Computed values

Calculations on NaO₂Cl (space group No. 15) with HSE06 yield a volume of 16 Å³ per atom.